Calculated properties

gamma-TeO2, at 300 K by r2SCAN => wavenumber below which vibrational modes carry 50% of the heat current 38 1/cm, wavenumber below which vibrational modes carry 90% of the heat current 185 1/cm